First-principles data

Crystal & Space group & System & Functional & Result \\
\hline
AlGaIn2N4 & I-4 & neutral aluminum antisite on the indium site (Al_In) (site 1 of 2), simulation box of 32 atoms & DFT (PBEsol) & mean outward shift of the defect site's first shell of neighbours -0.192 Å; largest shift of a host atom 0.195 Å \\
(010)-oriented ZnCdSSe surface & Pmc2_1 & 7.0 Å thick film & DFT (PBEsol) & ionization energy 5.77 eV \\
NbHfSe4 & P2/m & isolated sheet, number of layers: 2 & optB86b-vdW & work function 5.18 eV \\
cubic Laves phase Al2Eu & - & neutral aluminum antisite on the europium site (Al_Eu), supercell of 24 atoms, under aluminum-rich conditions & SevenNet-l3i5 (machine-learned potential) & formation energy 0.37 eV \\
Al8Zr2CaSr & Cm & neutral interstitial aluminum (Al_i), 36-atom supercell, referenced to the pure elements & DFT (PBEsol) & formation energy 3.05 eV \\
Co3Fe & - & (001)-cut slab, ~8 Å thick ({111} of the parent cubic lattice), outermost Fe replaced by Mn & rSCAN & calculated band gap 0.00 eV \\
beta-Si3N4 & P63/m & (0001) surface, 7.3 Å film & DFT (PBEsol) & ionization energy 5.83 eV \\
(100)-oriented InNiAg surface & I4mm & 7.9 Å thick film & RPBE & surface energy 0.83 J/m2 \\